Calculated properties

Formula	Space group	Case	expt.	Theory	Theoretical electronic band gap [eV]
tetragonal ZrSi₂Ge	I4/mmm	on the lattice of ZrGa2Ge	-	HSE	0.00
hexagonal Ti₄SbN₂S	P6̄m2	-	-	GGA-PBEsol	0.00
rhombohedral NaZr₂BiTe₂	R3̄m	-	-	BLYP	0.00
triclinic AgCuCdGeSe₃S	P1	-	-	GGA-PBEsol	0.00
tetragonal LiMg₂GaS₄	I4̄2m	-	-	HSE	4.37
hexagonal Sr₂Ag₈ZnHg	P6̄m2	-	-	GGA-PBEsol	0.00
SrOsRuO6	P312	-	-	r²SCAN	0.00
Li2ZnSiS4	I-4	-	Li2ZnSiS4 (orthorhombic): band gap = 3.9 eV	LDA	3.21
orthorhombic Pd₃PtS₄	Fmmm	-	-	HSE	1.04
hexagonal RbAgTe	P6₃/mmc	-	-	GAM	0.44
KTlI2	R3m	+4.5% uniaxial strain along [11-20]	-	DD-RSH-CAM	4.48
tetragonal RbLi₂F₃	I4/mmm	-	-	r2SCAN-L	7.85
Cs2HfBr5I	I4mm	-	-	GGA-PBEsol	2.64
cubic ScLaCuGa	F4̄3m	-	-	HSE	0.00
cubic CaHfIrAl	F4̄3m	-	-	B3PW91	2.06
rhombohedral Sc₃O	R3̄c	-	-	r²SCAN	0.00